Calculated properties

formula & space group & case & theory & remark & result \\
\hline
Al₅P₄Sb & R3m & -0.5% (0001) biaxial strain & r²SCAN & doubtful: the gap is so narrow that the bands may be crossed or inverted & calculated band gap Eg 0.14 eV \\
W2Re2S7Se & P3m1 & - & rVV10 & without LO-TO splitting & highest Γ-point phonon frequency 409 1/cm \\
In₄AlP₃As₂ & R3m & - & SCAN+rVV10 & - & directionally averaged hole effective mass (harmonic mean) 0.133 m_0 \\
GaAsS4 & I-4 & at 4.5 GPa & r²SCAN & without LO-TO splitting & highest Γ-point phonon frequency 422 1/cm \\
Au₃Zn & P4/mmm & - & r2SCAN+SOC & - & density of electronic states g(E) within roughly 0.2 eV on either side of the Fermi level 0.273 states/eV per atom; mean magnitude of the group velocity on the Fermi surface 11.18 10⁵ m/s \\
Li₂TlAsBr₆ & R3̄ & - & LDA & - & directionally averaged hole effective mass (harmonic mean) 0.426 m_0 \\
AlB₂P₃ & P3m1 & pressure: 8 GPa & PBEsol & without LO-TO splitting & highest Γ-point phonon frequency 775 1/cm \\
Hg₄Se₃Te & R3̄m & - & PBEsol & - & E_form -0.10 eV atom⁻¹ \\
Sc3GaInN5 & Imm2 & - & r2SCAN+SOC & - & calculated minimum direct band gap 1.528 eV \\
In₂Al₅N₄As₃ & Cm & in the In₂Ga₅N₄As₃ lattice & AM05 & - & density of electronic states g(E) within roughly 0.4 eV on either side of the Fermi level 0.094 states/eV per atom \\
CaMgZn2Cd & I-4m2 & - & r²SCAN & without LO-TO splitting & highest Γ-point phonon frequency 227 1/cm \\
Au3Ag3Al2 & P-62m & - & EAM (force field) & - & atomic volume 17.4 Å3/atom \\
Rb₂CaZnF₆ & Fm3̄m & - & r²SCAN & doubtful & directionally averaged hole effective mass (harmonic mean) 2.132 m_0 \\
Ba₃ZnCdSb₄ & Cm & - & HSE06 & - & atomic volume 34.5 Å3/atom \\
Bi₃SbO₂Se₄ & Cm & - & r²SCAN & - & atomic volume 25.1 Å3/atom \\
Rb2SeCl4Br2 & I4/mmm & - & HSE06 & - & calculated band gap Eg 2.71 eV \\